With HSE06, we obtain for Zn₃Be₂S₅ [No. 5] a volume of 17.5 Å3/atom.
With r²SCAN, we obtain for Hf5N4 [P-3m1] a density ρ of 13.61 g/cm^3, an energy above the convex hull of competing phases of 21 meV atom⁻¹, a cohesive energy of 7.39 eV/atom and a DOS(EF) of 0.31 per eV per atom.
Calculations on Co₃Mn₇O₁₁ [No. 1] with Boltzmann equation in r²SCAN+U yield an off-diagonal share of the phonon thermal conductivity at room temperature in an r2SCAN+U BTE calculation of 20.97 % and a mean fractional linewidth ⟨Γ/ω⟩ at room temperature from the r2SCAN+U phonon Boltzmann equation of 4.01 %.
Calculations on DyCuIn [No. 189] with phonons alone in r²SCAN, at 300 K yield a r2SCAN electron mean free path at room temperature of 8.0 nm.
With HSE06, we obtain for WB2S4 [P3m1] a calculated direct band gap of 2.67 eV and a calculated E_gap with SO coupling of 1.97 eV.
With r²SCAN, we obtain for the (001) surface of CaPr2YZn2 [P4/mmm] a surface formation energy of 0.60 J m-2.
With r²SCAN, we obtain for BiVTeO₆ [No. 18] a density ρ of 5.57 g/cm^3, an energy above the convex hull of competing phases of 118 meV atom⁻¹ and a cohesive energy of 4.56 eV/atom.
Calculations on ZnGaGeN₃ [No. 20] (temperature: 300, carriers: electrons, doping: 19) with r²SCAN yield an electron mobility μe at room temperature along the second-highest-mobility axis (AMSET) of 1478 cm²/Vs, a POP share of the total electron scattering rate at room temperature (pure crystal) of 87 %, a polar optical phonon scattering rate of electrons in the pure crystal at room temperature of 5.5 per ps, an AMSET-calculated mobility at room temperature for an electron concentration of 10¹⁹ cm⁻³ of 345 cm²/Vs, an electrical conductivity at an electron concentration of 10¹⁹ cm⁻³ and 300 K (AMSET) of 553 S/cm and an AMSET power factor at room temperature and optimal electron doping along the most favourable axis of 6.5 μW/(cm K²).
Calculations on the (11-26) SnSe surface [No. 160] with r²SCAN+rVV10 yield a surface formation energy of 0.37 J m-2.
Calculations on HfZrFe4 [F-43m] with r²SCAN, Reuss's bound at 300 K yield a r2SCAN Reuss-averaged bulk modulus at room temperature of 140.8 GPa.
Calculations on ZnGa₂GeN₄ [No. 111] (temperature: 300, grain: 20, mass of: Ga, mass: 27.0) with Boltzmann equation in r²SCAN, with Ga's mass set to 27 yield an off-diagonal share of the phonon thermal conductivity at room temperature from r2SCAN Boltzmann transport with one atomic species assigned a different mass of 0.24 %, a four-phonon scattering fraction for heat-carrying modes at room temperature from the Boltzmann transport equation with r2SCAN and an altered atomic mass for one element of 3.1 %, a Λ50 at room temperature (phonon BTE, r2SCAN, mass of one element changed) of 308.1 nm, an a-axis lattice thermal conductivity κ_lat at room temperature with mass substitution on one element (r2SCAN, phonon BTE) of 82.75 W m⁻¹ K⁻¹, a b-axis lattice thermal conductivity at room temperature (BTE, r2SCAN) with the atomic mass of one element changed of 82.75 W m⁻¹ K⁻¹ and a phonon thermal conductivity in the c direction at room temperature from the BTE with r2SCAN force constants and one element assigned a different mass of 72.83 W m⁻¹ K⁻¹.
With r²SCAN+rVV10 with independent particles and HSE06's gap, at 589 nm, we obtain for CsGaSnS₄ [No. 13] a Δn at 589 nm (for hν < direct Eg) of 0.035 and a refractive index n at 589 nm (below the direct band gap) of 2.17.
With harmonic phonons (r²SCAN+U, with PBEsol+U's Born charges), we obtain for Mg₄FeO₅ [No. 87] a lowest optical phonon frequency at Γ from r2SCAN+U (negative if imaginary) of 218 1/cm, a highest zone-centre mode frequency from r²SCAN+U, neglecting LO–TO splitting of 539 1/cm, a min ωph(q) over cell-doubling q (r2SCAN+U, < 0 if imaginary) of 158 1/cm, a r2SCAN+U most negative phonon frequency (0 if no imaginary modes) of 0 1/cm, an upper limit of the r²SCAN+U phonon spectrum of 676 1/cm and a centroid of the r2SCAN+U phonon DOS of 375 1/cm.
With r²SCAN, we obtain for the (01-11) Sc₄GaGe₃O₄ surface [No. 156] a surface formation energy of 0.79 J m-2.
Calculations on Y₁₄N₉S₅ [No. 166] with r²SCAN yield an E_form of -2.06 eV/atom.
Calculations on CsGaBr₄ [No. 62] with r²SCAN yield a magnetization M of 0.00 μB per atom.
Calculations on WRe [No. 129] with r²SCAN yield an incompressibility of 339 GPa.
With phonons alone in PBEsol, at 300 K, we obtain for K₂YO₂ [No. 164] an electron mean free path at room temperature of 117.9 nm.
Calculations on Sn₇Sb₂Te₂ [No. 166] with PBEsol yield a shear modulus of 22 GPa and a Young modulus of 57 GPa.
Calculations on TaC [No. 194] with r²SCAN yield an incompressibility of 331 GPa. Measurements on TaC (Fm-3m) find a bulk modulus of 330 GPa.
Calculations on the (01-18) CuPt-ordered Ga₀.₅Al₀.₅As surface with r²SCAN yield a surface formation energy of 0.79 J m-2.
Calculations on SnGeSi₄ [No. 166] with r²SCAN yield an incompressibility of 78 GPa.
With r²SCAN, we obtain for Sn₂GeO₆ [No. 136] (temperature: 300) a κL,c(300 K) from DFT (r2SCAN) + phonon BTE of 31.86 W m⁻¹ K⁻¹.
With PBEsol, we obtain for Nd2MgO3 [Immm] an incompressibility of 135 GPa.
Calculations on the (001) surface of Nb5TcNi2B6 [Cm] (no spin) with r²SCAN yield a surface formation energy of 3.19 J m-2.
With r²SCAN, we obtain for Co2Ni5Pd [P4/mmm] a density ρ of 9.55 g/cm^3, an energy above the convex hull of competing phases of 52 meV atom⁻¹, a cohesive energy of 4.54 eV/atom and a DOS(EF) of 0.85 per eV per atom.
With r²SCAN+rVV10, we obtain for ZnGe₂B₁₂ [No. 62] a volume of 9.5 Å3/atom.
With r²SCAN+rVV10, without spin-orbit coupling, over all directions, we obtain for Zn₂InOF₅ [No. 65] an electron effective mass of 0.39 m_e.
With r²SCAN, we obtain for HfTi₃Ir₄SnSb₃ [No. 215] a density ρ of 11.04 g/cm^3, an energy above the convex hull of competing phases of 27 meV atom⁻¹, a cohesive energy of 5.87 eV/atom and a DOS(EF) of 0.71 per eV per atom.
With r²SCAN, we obtain for CuBe₂BS₄ [No. 121] a density ρ of 3.21 g/cm^3, an energy above the convex hull of competing phases of 0 meV atom⁻¹ and a cohesive energy of 4.52 eV/atom.
With r²SCAN+U, we obtain for Cs₃MnO₄ [No. 121] a calculated direct band gap of 2.31 eV.
Calculations on Ag₆Cd₃Sb₄Se₉S₃ [No. 146] with r²SCAN yield a volume of 27.6 Å3/atom.